Simulation summary

Cu₇Al (Fm-3m, No. 225), V_Cu⁰ defect by r²SCAN → total magnetic moment change ΔM upon vacancy formation 0.00 μ_B
ScHfCu₂As₃ (R3m, No. 160) by r²SCAN → magnetic moment per atom 0.00 μB per atom
LiMgSn₂Ta₃WO₁₆ (P-42₁m, No. 113) by r²SCAN → decomposition energy ΔE_d (compound minus competing phases) 18 meV atom⁻¹
Ca₃HgZn₂Al₁₀Te₂₀ (P1, No. 1) by r²SCAN → computed lowest direct bandgap 1.99 eV
SnSi2Se4S2 (Ibam) by r²SCAN → ΔH_f -0.53 eV per atom
Ba₃Si₄Se (Pnma, No. 62) by HSE06 → computed lowest direct bandgap 1.94 eV, computed band gap with SOC 1.90 eV
SbB₇O₁₂ (P-1, No. 2) by HSE06 → computed lowest direct bandgap 6.15 eV
Ba3Bi2(PO4)4 (C2/c) by HSE06 → computed lowest direct bandgap 5.60 eV, computed band gap with SOC 4.83 eV, ρ_calc 5.35 g/cm3, decomposition energy ΔE_d (compound minus competing phases) -13 meV atom⁻¹
Li3Mn2N2 (Pmma) by r²SCAN → volume 12.1 Å³ per atom
LiNbO2 (P-6m2) by HSE06 → computed electronic band gap 2.23 eV
Cd₃Te₂Cl₂ (Amm2, No. 38) by r²SCAN+rVV10 → ΔH_f -0.82 eV per atom
Na₂LiBa₄AgTe₄F₄ (P-4m2, No. 115) by r²SCAN+rVV10 → bulk modulus B 39 GPa
NaHf₃N₄ (P6₃/mmc, No. 194) by r²SCAN → volume 12.3 Å³ per atom
FeB-type lanthanum monosilicide(110) surface by r²SCAN+rVV10 → surface energy σ 1.10 J m-2
Nb₂FeAl₃ (P6₃/mmc, No. 194) by r²SCAN → computed electronic band gap 0.00 eV
CuBe₃AlO₅(11-20) surface (R-3m, No. 166) by r²SCAN → surface energy σ 1.51 J m-2
Zr₅Hg₂Tl₂C₂N₂(0001) surface (P-3m1, No. 164) by r²SCAN (remark: on (0001), next to Hg and Tl) → r2SCAN final-state (FS) energy of H₂ split into neighbouring adsorbates 1.09 eV
Rh3SbTe2 (P63/mmc), (10-12) surface by r²SCAN+rVV10 → vacuum work function 4.78 eV
Ni3InC (P63/mmc) by r²SCAN → ρ_calc 8.81 g/cm3, decomposition energy ΔE_d (compound minus competing phases) 190 meV atom⁻¹, atomization energy per atom 4.70 eV per atom, N(E_F) 0.31 per eV per atom
Pb₄La₄Th₅O₂₀ (Cmcm, No. 63), face: (4 4 1) by r²SCAN → area-averaged γ of the equilibrium crystal shape (ECS) 0.43 J m-2, percentage area of the main crystallographic form in the equilibrium habit 58 %, flatness of the minimum-surface-energy crystal shape 1.06, elongation of the equilibrium crystal shape 1.87, particle sphericity from the Wulff construction 0.82, ΔE_f (5 nm particle) -3.168 eV per atom
SmPd₂Pb (Pmma, No. 51) by GGA-PBEsol → bulk modulus B 86 GPa
orthorhombic potassium sulfocyanide by r²SCAN → ρ_calc 1.93 g/cm3, decomposition energy ΔE_d (compound minus competing phases) 32 meV atom⁻¹, atomization energy per atom 4.57 eV per atom; vs observed: density = 1.89 g/cm³ (293 to 298 K)
LuTi₂N₂ (Immm, No. 71) by r²SCAN → shear modulus 129 GPa, E 310 GPa
Ba2Ti3O8 (Cmmm) by r²SCAN → magnetic moment per atom 0.00 μB per atom
TiNb₃Co₄Ge₄ (P-43m, No. 215) by r²SCAN → bulk modulus B 185 GPa
Li₂LaMg₁₂InS₁₆ (P4/mmm, No. 123) by r²SCAN → magnetic moment per atom 0.00 μB per atom
NaY₂O₂ (I4/mmm, No. 139) by r²SCAN+rVV10 → ρ_calc 3.13 g/cm3, decomposition energy ΔE_d (compound minus competing phases) 143 meV atom⁻¹, atomization energy per atom 5.58 eV per atom, N(E_F) 0.32 per eV per atom
HoGaO3 (P63cm) by r²SCANh → volume 12.0 Å³ per atom
Hf₃P₂S₂(010) surface (Cmmm, No. 65) by RPBE → RPBE ΔE_ads(*N) 0.42 eV
Hf₂Zr₅B₄N₄ (P3m1, No. 156) by r²SCAN → magnetic moment per atom 0.00 μB per atom
Cs₂Dy₂SeS₃ (R-3m, No. 166) by the study of doping limits (r²SCAN+rVV10, against HSE06's band edges) → Fermi-level limit for hole doping, measured upward from the top of the valence band -0.20 eV, n-type doping limit (E_CBM − E_F) -0.80 eV
Li₂MgC₃ (P-4n2, No. 118) by DD-RSH-CAM → computed electronic band gap 2.61 eV